Calculated properties

methylated amorphous SiO2 (a model of SiOCH), with 2.8 Si-CH3 and 1.4 OH per nm², bis(ethylbenzene)molybdenum adsorbed, 1.45 nm² cell, gas at 10 Pa / transition-state theory on HSE06-D3(BJ)//r2SCAN+rVV10 (remark: not checked against measurements; one patch of a glass that a learned potential made; the slab may have a lower form) / log10(θ) at adsorption-desorption equilibrium for the intact molecule, 250 °C, reactions ignored -5.8